First-principles data

bare Mo(110), MoO2Cl2 adsorbed on a full inhibitor layer of (dimethylamino)dimethyl(3,3,3-trifluoropropyl)silane (bound by SiMe2(C2H4CF3)(NMe2) → SiC7H15NF3* + ½ H2; 2.0 per nm²), 1.54 nm² cell / r²SCAN+rVV10 (remark: the adsorbed precursor is ionized, so this holds only at about one per cell) / nearest-neighbour distance from the molecule's Mo to inhibitor H 2.94 angstrom / elevation of the precursor's Mo above the highest non-hydrogen atom of the undisturbed layer -1.0 angstrom / adsorbate net charge from Bader analysis -0.47 e